formula, system, functional, remark, log10 of the desorption rate constant in s⁻¹ (200 °C), log10 of the desorption rate constant in s⁻¹ (300 °C), log10 of the desorption rate constant in s⁻¹ (400 °C)
Cu(acac)2 adsorbed on Al/Cu-terminated η2-CuAl(001) (axes b < c < a), acac: acetylacetonate, detailed balance with unit sticking on RPBE//rev-vdW-DF2, the same calculation in rev-vdW-DF2 missed its lab check on binding energies, -5.7, -1.5, 1.4